DFT results

Task: estimate the r2SCAN result for a Zn atom (neighbours O at 2.00, 2.01 and 2.03 Å; H at 1.62 Å; nearest metal Ga at 2.77 Å; 1.59 Å from the defect) at an O vacancy holding one H (charge 0; as H on metal; the missing O was bonded to 1 Ga and 2 Zn; nearest metals Zn at 1.6 Å, Ga at 1.9 Å, Zn at 1.9 Å, Ga at 3.3 Å and Ga at 3.4 Å) in a-GaZnO (Ga:Zn = 1:1) (remark: not checked against measurements; a learned potential made the glass; the isotropic part lacks core polarization; this form is never the stable one in HSE06).
Answer: isotropic HFCC of ⁶⁷Zn -19.3 MHz, principal ⁶⁷Zn hyperfine coupling constant of smallest magnitude -9.4 MHz, ⁶⁷Zn HFC tensor principal value of intermediate magnitude -20.5 MHz and ⁶⁷Zn hyperfine principal value (largest in magnitude) -28.2 MHz

Task: estimate the r2SCAN result for a Zn atom (neighbours O at 1.87, 2.00 and 2.01 Å; nearest metal In at 2.86 Å; 2.04 Å from the defect) at an O vacancy with one H 3.3 Å away (charge 0; as H on metal; the missing O was bonded to 4 Zn; the metals nearest to the vacant site are In at 1.8 Å, Zn at 2.0 Å, Zn at 2.1 Å, In at 2.5 Å and Zn at 3.4 Å) in amorphous In-Zn oxide (In:Zn = 1:5) (remark: not checked against measurements; a learned potential made the glass; it may ionize in a larger cell; the isotropic part lacks core polarization; this form is never the stable one in HSE06).
Answer: isotropic HFCC of ⁶⁷Zn 206 MHz, principal ⁶⁷Zn hyperfine coupling constant of smallest magnitude 197 MHz, ⁶⁷Zn HFC tensor principal value of intermediate magnitude 197 MHz and ⁶⁷Zn hyperfine principal value (largest in magnitude) 223 MHz

Task: estimate the r2SCAN result for a Zn atom (neighbours O at 1.88 and 1.95 Å; H at 1.75 Å; nearest metal Ga at 2.83 Å; 1.74 Å from the defect) at an O vacancy holding one H (charge 0; as H on metal; the missing O was bonded to 2 In, 1 Ga and 1 Zn; nearest metals Zn at 1.7 Å, Ga at 1.9 Å, In at 2.3 Å, In at 2.6 Å and In at 3.9 Å) in InGaZnO4 (amorphous, low density, 5.24 g/cm³) (remark: not checked against measurements; a learned potential made the glass; the isotropic part lacks core polarization; this form is never the stable one in HSE06).
Answer: isotropic HFCC of ⁶⁷Zn 109 MHz, principal ⁶⁷Zn hyperfine coupling constant of smallest magnitude 99.0 MHz, ⁶⁷Zn HFC tensor principal value of intermediate magnitude 101 MHz and ⁶⁷Zn hyperfine principal value (largest in magnitude) 126 MHz

Task: estimate the r2SCAN result for a Zn atom (neighbours O at 1.87, 1.94 and 2.00 Å; nearest metal In at 2.96 Å; 2.36 Å from the defect) at an O vacancy with one H 2.7 Å away (charge 0; as H on metal; the missing O was bonded to 3 In; the metals nearest to the vacant site are In at 1.7 Å, Zn at 2.4 Å, In at 2.5 Å, Zn at 2.5 Å and Zn at 3.2 Å) in a-InZnO (In:Zn = 2:1) (remark: not checked against measurements; a learned potential made the glass; the structure isn't a minimum in HSE06; it may ionize in a larger cell; the isotropic part lacks core polarization; this form is never the stable one in HSE06).
Answer: isotropic HFCC of ⁶⁷Zn -13.5 MHz, principal ⁶⁷Zn hyperfine coupling constant of smallest magnitude -6.8 MHz, ⁶⁷Zn HFC tensor principal value of intermediate magnitude -14.2 MHz and ⁶⁷Zn hyperfine principal value (largest in magnitude) -19.5 MHz

Q: What does HSE06 on r2SCAN geometries give for a Zn atom (neighbours O at 1.97 and 1.97 Å; H at 1.62 Å; nearest metal Ga at 2.74 Å; 1.22 Å from the defect) at an O vacancy holding one H (charge 0; as H on metal; the missing O was bonded to 1 Ga and 2 Zn; nearest metals Zn at 1.2 Å, Ga at 1.7 Å, Zn at 2.5 Å, Zn at 3.3 Å and Ga at 3.4 Å) in a-GaZnO (Ga:Zn = 1:2) (remark: not checked against measurements; a learned potential made the glass; it may ionize in a larger cell; the isotropic part lacks core polarization; this form is never the stable one in HSE06)?
A: The isotropic HFCC of ⁶⁷Zn is 50.3 MHz, the principal ⁶⁷Zn hyperfine coupling constant of smallest magnitude is 38.0 MHz, the ⁶⁷Zn HFC tensor principal value of intermediate magnitude is 42.0 MHz and the ⁶⁷Zn hyperfine principal value (largest in magnitude) is 71.0 MHz.

Task: estimate the LAK on r2SCAN geometries result for a Zn atom (neighbours O at 1.94, 1.96, 2.03 and 2.19 Å; nearest metal Zn at 3.08 Å; 7.52 Å from the defect) at an O vacancy holding one H (charge 0; as H on metal; the missing O was bonded to 2 In and 2 Zn; nearest metals In at 2.0 Å, Zn at 2.1 Å, Zn at 2.3 Å, In at 2.6 Å and Zn at 2.7 Å) in a-InZnO (In:Zn = 1:3) (remark: not checked against measurements; a learned potential made the glass; it may ionize in a larger cell; the isotropic part lacks core polarization; this form is never the stable one in HSE06).
Answer: isotropic HFCC of ⁶⁷Zn 16.2 MHz, principal ⁶⁷Zn hyperfine coupling constant of smallest magnitude 15.3 MHz, ⁶⁷Zn HFC tensor principal value of intermediate magnitude 15.7 MHz and ⁶⁷Zn hyperfine principal value (largest in magnitude) 17.7 MHz

Q: What does LAK on r2SCAN geometries give for a Zn atom (neighbours O at 1.86, 1.94 and 1.95 Å; nearest metal In at 2.90 Å; 2.14 Å from the defect) at an O vacancy with one H 2.7 Å away (charge 0; as H on metal; the missing O was bonded to 2 In and 1 Zn; the metals nearest to the vacant site are In at 1.7 Å, Zn at 2.1 Å, In at 2.2 Å, In at 3.1 Å and Zn at 3.7 Å) in a-InZnO (In:Zn = 1:1) (remark: not checked against measurements; a learned potential made the glass; the isotropic part lacks core polarization; this form is never the stable one in HSE06)?
A: The isotropic HFCC of ⁶⁷Zn is 9.1 MHz, the principal ⁶⁷Zn hyperfine coupling constant of smallest magnitude is 2.6 MHz, the ⁶⁷Zn HFC tensor principal value of intermediate magnitude is 7.8 MHz and the ⁶⁷Zn hyperfine principal value (largest in magnitude) is 17.0 MHz.